PBEsol on HSE06 geometries run on cubic In₂O₃, Si-N pair (SiIn–NO), charge +1, spin 1/2, on the In site with 6 O at a mean 2.19 Å, about C1 symmetry, nucleus: In with 1 N at 2.08 Å and 5 O at 2.16 to 2.48 Å, 2.08 Å from the atom with the most spin (remark: this charge is never the stable one; the isotropic part lacks core polarization) finished: ¹¹⁵In isotropic hyperfine constant = -263 MHz, ¹¹⁵In anisotropic HF coupling A_aniso (A∥ = A_iso + 2A_aniso) = -1.73 MHz